Simulation summary

| compound | system | functional | remark | result |
|---|---|---|---|---|
| bare Ru(0001) | reaction Hf(NMe2)4 → C8H23HfN4* + H* (by C-H scission; Hf(NMe2)4 = tetrakis(dimethylamido)hafnium) at a full inhibitor layer of benzenethiol (bound by PhSH → C6H5* + S* + ½ H2; 1.9 per nm²), less one molecule per cell,, 1.57 nm² cell | r²SCAN+rVV10 | - | transition-state C–H distance (reacting atoms) 1.49 Å; transition-state H–Ru distance (reacting atoms) 1.74 Å; transition-state C–Ru distance (reacting atoms) 2.27 Å |
| a-Si3N4 with an areal density of 4.3 per nm² for NH2 and 4.3 per nm² for NH | reaction Mo(CO)6 → Mo(CO)5* + CO at a full inhibitor layer of 1,2,4-triazole (bound by triazole + NH2* → C2H2N3* + NH3; 3.4 per nm²), slab cell with a surface area of 1.16 nm² | rev-vdW-DF2//r²SCAN+rVV10 | not checked against measurements; its edge-sharing tetrahedra may be unusually reactive; one patch of a glass that a learned potential made; the slab has a lower form | apparent activation energy relative to the separated reactants 1.32 eV; ΔE‡ (from the adsorbed state) 1.85 eV; shift of the transition-state energy by the inhibitor, inhibited less uninhibited surface, each at its best site 0.66 eV; reaction energy to the adsorbed products, relative to the separated reactants 1.06 eV; reaction energy from the separated reactants to the separated products 1.19 eV |
| amorphous mixed oxide of indium, gallium and zinc in the atomic proportions 1:1:4 | Zn atom (bonded to 5 O; 3.15 Å from the defect) at an O vacancy holding one H (charge -1; as H on metal; the missing O was bonded to 1 In, 1 Ga and 1 Zn; nearest metals Ga at 2.0 Å, In at 2.1 Å, Zn at 2.4 Å, In at 3.2 Å and Zn at 3.5 Å) | DFT (r2SCAN) | such values missed their lab check; a learned potential made the glass; it may ionize in a larger cell; metals trap two of the electrons, and in HSE06 such forms are almost never as stable as charge +1 | C_Q (e²qQ/h) of ⁶⁷Zn -9.0 MHz; EFG tensor asymmetry 0.89 |
| gas-phase dissociative electron attachment e⁻ + Al(acac)3 → Al(acac)2⁻ + acac | acac: acetylacetonato | B2GP-PLYP-D3(BJ)//ωB97X-D3(BJ) | not checked against measurements; a ground state's spin is unsure | thermodynamic threshold (T = 0 K) 3.67 eV |
| dissociation of adsorbed H2 into 2 H adatoms on the Si-terminated CoSi2(111) surface | - | r²SCAN+rVV10//rev-vdW-DF2 | not checked against measurements | energy of reaction with all species adsorbed separately -0.96 eV |
| gas-phase reaction LaCl3(NH3) → LaCl3 + NH3 | - | PBE0-D3(BJ) | - | La-N bond distance to the departing ligand in the reactant complex 2.603 Å; total bond order to the leaving ligand (Wiberg-Mayer analysis) 0.41; relaxed bond force constant k_relaxed for the bond that dissociates 71 N/m; net Bader charge on the leaving group in the reactant 0.09 e; D_e (frozen fragment geometries) 126 kJ mol⁻¹ |
| InP:Ge (F-43m, N_Ge = 3.1×10²⁰ cm⁻³, 1.56% of P sites) | neutral dopants in a periodic supercell, lattice constants fixed at the undoped r2SCAN+rVV10 values, without SOC | LAK on r²SCAN geometries | not checked against measurements; its carriers are neither clearly free nor bound; the valence band edge is ill-defined | calculated VBM-referenced mean energy of the in-gap impurity band (IB) for majority spin 0.07 eV; calculated offset from the valence band maximum to the bottom of the majority-spin in-gap dopant band 0.03 eV; calculated upper edge of the majority-spin impurity band in the gap, measured from the valence band maximum 0.15 eV; electron filling of the in-gap majority-spin dopant band 75 %; percentage germanium character of the dopant-induced in-gap band in the majority spin channel 14 %; in-gap IB weight on the NN atoms of Ge (majority spin, ↑) 14 % |
| product complex of the gas-phase protolysis Co(acac)2 + HCl → Co(acac)Cl + Hacac | quartet; Hacac: acetylacetone (enol), acac: acetylacetonate | PW6B95-D3(BJ)//ωB97X-D3(BJ) | not checked against measurements | ΔH_298 with respect to the isolated reactants -52.1 kJ mol⁻¹ |
| h-boron nitride | palladium incorporated on the boron sublattice (Pd_{B}) | G0W0@r²SCAN + r²SCAN+rVV10 relaxation energies | less sure for a partly filled d or f shell; an unsure finite-size correction; the host's gap may be too narrow; not converged with the cell's size; not checked against measurements | charge-state transition level (2−/3−) referenced to the VBM 5.46 eV |
| dissociation of adsorbed CH3N into adsorbed CH2N and H on the Al/Sc-terminated Al3Sc(111) surface | - | rev-vdW-DF2 | - | d(C–H) at the transition state for the bond being cleaved 1.79 Å; imaginary frequency of the transition state (magnitude, rigid slab) 801 cm⁻¹; q_Bader(ads) at the TS -1.92 e; ZPVE correction to the forward barrier height -0.18 eV |
| a (100) superlattice of rutile TiO2 and GeO2 | 2 and 2 cation planes in turn, stress-free, space group Pmn21, the ideal rutile cell's axes | DFT (LDA) | not checked against measurements | cell parameter a 4.480 Å; b-axis lattice constant 4.473 Å; c lattice parameter 2.887 Å; volume per formula unit 28.93 Å^3 |
| the aqueous cleavage of the Si-Si bond of Si(SiH3)2(OH)-SiH3 (a cluster model of silicon) by HF2⁻ | 6 further explicit waters, etchant at 1 mol/L, an alternative to the lowest path found, associative path | LC-ωPBE-D3(BJ)/SMD//B3LYP-D4 | this method missed its lab check | free energy of activation ΔG_act (25 °C, max. rise from reactants or any prior minimum) 99.5 kJ mol⁻¹ |
| aqueous Si–N bond cleavage in SiF3-NH2 (Si3N4 cluster model) by H2O with the assistance of H3PO4 | plus 3 explicit H2O, etchant conc. 1 M, proceeding associatively | PBE0-D3(BJ)/SMD//B3LYP-D4 | this method missed its lab check; no saddle was found, so a constrained structure stands in for it | Gibbs free energy change at 25 °C from the separated reactants to transition state 1 (Si-O bond-forming step) 29.7 kJ mol⁻¹ |
| gas-phase reaction Ru(PhEt)(chd) → Ru(PhEt) + chd | PhEt: ethylbenzene, chd: 1,3-cyclohexadiene | a collision-limit estimate on r²SCAN-D4//PBE0-D3(BJ) | not checked against measurements | maximum possible log10 k∞ at 200 °C, k∞ in s⁻¹ -19.1; maximum possible log10 k∞ at 300 °C, k∞ in s⁻¹ -12.1; maximum possible log10 k∞ at 400 °C, k∞ in s⁻¹ -7.3 |
| isolated neutral Cr–Zn diatomic system | lowest-energy electronic solution found, vs. two non-interacting atoms | scalar-relativistic MP2 | not checked against measurements | pair potential V(r) at r = 1.3 Å 25.54 eV; pair potential V(r) at r = 1.4 Å 17.03 eV; pair potential V(r) at r = 1.5 Å 11.46 eV; pair potential V(r) at r = 1.6 Å 7.709 eV; pair potential V(r) at r = 1.8 Å 3.349 eV; pair potential V(r) at r = 2 Å 1.269 eV |
| gas-phase reaction InMe2(iPr) → InMe2 + iPr | - | a collision-limit estimate on PBE0-D3(BJ) | not checked against measurements | maximum possible log10 k∞ at 200 °C, k∞ in s⁻¹ -4.2; maximum possible log10 k∞ at 300 °C, k∞ in s⁻¹ -0.1; maximum possible log10 k∞ at 400 °C, k∞ in s⁻¹ 2.7 |